Simulation summary

| Crystal | Symmetry | Case | Theory | Ionization energy [eV] |
|---|---|---|---|---|
| PbMn2Cl6(11-20) surface | No. 162 | 9.7 Å thin film | PBEsol | 5.8 |
| SmCuO2(11-20) surface | No. 166 | 3.6 Å thin film | N12 | 3.9 |
| Rb2HOCl(010) surface | No. 11 | 6.6 Å thin film | mTASK | 4.2 |
| ZrSnO4(010) surface | No. 15 | 10.6 Å thin film | HISS | 9.6 |
| TlHCl2 | No. 11 | ultrathin sheet, 1 monolayer | r²SCAN+rVV10 | 7.1 |
| ordered Ge0.5Si0.5O2(001) surface | No. 113 | 5.6 Å thin film | PBE0@PBE | 9.8 |
| SrCuCo2F8(010) surface | No. 65 | 10.8 Å thin film | HISS | 7.9 |
| K2UO4 | I4/mmm | (001) surface, 19.8 Å film | r²SCAN+SOC | 3.6 |
| LaTlSSe(11-20) surface | No. 160 | 6.4 Å thin film | N12-SX | 4.5 |
| K2LiScCl6(100) surface | No. 87 | 3.4 Å thin film | HISS | 7.9 |
| ordered Cd0.25Zn0.75S0.75Te0.25(010) surface | No. 8 | 5.9 Å thin film | HSE06 | 6.3 |
| BaCuBi(110) surface | No. 109 | 6.6 Å thin film | PBEsol | 3.5 |
| YFBr2 | - | substitutional I impurity at the Br site in a sheet, site fraction 1/18 | GAM | 6.9 |
| MgTi3O6 | - | (11-20) film, about 8 Å thick (on the ordered crystal's own axes), with N for the outermost O | r²SCAN | 6.2 |
| ordered In0.2Al0.8As0.6Sb0.4(100) surface | No. 5 | 4.7 Å thin film | HSEsol | 5.1 |
| ordered Cd0.6Hg0.4S0.2Te0.8(11-20) surface | No. 160 | 9.0 Å thin film | HSE06 | 5.7 |
| antifluorite Mg2Ge | Fm-3m | (110) surface, 9.0 Å film | LDA | 4.0 |
| ordered Mg0.25Cd0.25Zn0.5O(100) surface | No. 119 | 6.6 Å thin film | r²SCAN+D3(BJ) | 4.7 |
| BiVO4 (bismuth orthovanadate) | No. 60 | (010) facet, 11.9 Å thin film | LDA | 7.8 |
| ordered CdS0.4Se0.2Te0.4(010) surface | No. 8 | 4.3 Å thin film | r²SCAN | 5.9 |
| ordered Mg0.5Hg0.5S(010) surface | No. 8 | 3.8 Å thin film | HSE06 | 6.5 |
| AlHfNbO6(100) surface | No. 102 | 9.3 Å thin film | HISS+SOC | 9.5 |
| Ag2SnTe3(100) surface | No. 36 | 6.7 Å thin film | r²SCAN | 5.4 |
| CaAg2SnS4(100) surface | No. 121 | 12.2 Å thin film | r²SCAN | 5.9 |